First-principles data

r²SCAN+rVV10 gives the nonpolar orthorhombic Pbcn polymorph of Hf$_{0.5}$Zr$_{0.5}$O$_{2}$ at an Ti cation fraction of 6.25% (lattice-matched to the polar phase's (001) plane under -3% biaxial strain, own minimum-energy orientation, cation disorder from a single Hf$_{15}$Zr$_{15}$Ti$_{2}$O$_{64}$ SQS) a mean Bader net atomic charge on titanium of 2.38 e, a mean Bader net atomic charge on hafnium of 2.73 e, a mean Bader net atomic charge on zirconium of 2.70 e and a mean Bader net atomic charge on oxygen of -1.35 e.
r²SCAN+rVV10 predicts that antipolar o-HfO$_{2}$ (Pbca) with Ti substituted at 6.25% of the cation sites (lattice-matched to the polar phase's (001) plane under +3% biaxial strain, own minimum-energy orientation, cation disorder from a single Hf$_{30}$Ti$_{2}$O$_{64}$ SQS) has a mean Bader net atomic charge on titanium of 2.35 e, a mean Bader net atomic charge on hafnium of 2.73 e and a mean Bader net atomic charge on oxygen of -1.35 e.